DFT (r2SCAN) predicts that a Ga atom (bonded to 4 O; 3.37 Å from the defect) at interstitial H (charge -1; as H on metal; nearest metals In at 1.9 Å, Zn at 1.9 Å, In at 2.3 Å, Ga at 3.1 Å and In at 3.3 Å) in amorphous InGaZnO₄ with a low mass density of 4.75 g cm⁻³ (remark: not checked against measurements; a learned potential made the glass; usually not the lowest form at this charge; includes a lasting rearrangement of the glass; without the cell's charged background, about 0.2 eV higher per unit of positive charge; with the core hole its sign may differ) has an initial-state chemical shift of the Ga 1s binding energy from its mean in the defect-free film of 0.17 eV and a defect-induced initial-state shift in the Ga 1s binding energy of the same atom of 0.04 eV.